According to TASK on r²SCAN geometries, GaSb (F-43m) with C on 3.12% of the Ga sites (5.5×10²⁰ cm⁻³) (periodic array of neutral dopants, at the undoped r2SCAN+rVV10 lattice, no spin-orbit coupling) (remark: not checked against measurements; its carriers are neither clearly free nor bound) has an energy of the conduction valley at L relative to the band edge (undoped host) of 0.225 eV and an energy of the conduction valley at 0.81 of the way from Γ to X relative to the band edge (undoped host) of 0.684 eV.